scalar-relativistic CCSD(T) predicts that an isolated neutral O–K atom pair (lowest state found, referenced to the free atoms) (remark: not checked against measurements) has a two-body interaction energy at 1.4 Å separation of 3.486 eV, a two-body interaction energy at 1.5 Å separation of 1.518 eV, a two-body interaction energy at 1.6 Å separation of 0.012 eV and a two-body interaction energy at 1.8 Å separation of -1.841 eV.
ωB97M-V/C-PCM//B3LYP-D4 gives the aqueous cleavage of the Sn-O bond of Sn(OH)3-OIn(OH)2(H2O) (a cluster model of an oxide of In, Ga, Zn or Sn, such as IGZO or ITO) by acid hydrolysis with H3O⁺ (3 further explicit waters, etchant at 1 mol/L) (remark: this method missed its lab check; includes the metal's uptake of water; the metal may hold too few waters; forms with a further bridge, which can be much lower, were left out) a G_rel of the reactant complex (RC) at 25 °C, with the infinitely separated reactants set to zero of -120.7 kJ mol⁻¹ and a ΔGPC relative to isolated reactants (T = 25 °C) of -64.4 kJ mol⁻¹.